{"compound": "intermetallic Hg2Cd", "space_group": "I4/mmm, No. 139", "method": "r²SCAN", "⟨ε_2^inter⟩ (λ = 800–2500 nm)": 37.7, "volume-normalized absorption cross-section of a small spherical particle in water, averaged over λ = 700–1350 nm [μm² per μm³]": 2.9, "volume-normalized absorption cross-section of a small spherical particle in water, averaged over λ = 400–700 nm [μm² per μm³]": 13.3}
{"compound": "intermetallic LaGaBi2", "space_group": "P6/mmm, No. 191", "method": "r²SCAN", "⟨ε_2^inter⟩ (λ = 800–2500 nm)": 35.9, "volume-normalized absorption cross-section of a small spherical particle in water, averaged over λ = 700–1350 nm [μm² per μm³]": 5.23, "volume-normalized absorption cross-section of a small spherical particle in water, averaged over λ = 400–700 nm [μm² per μm³]": 15.0}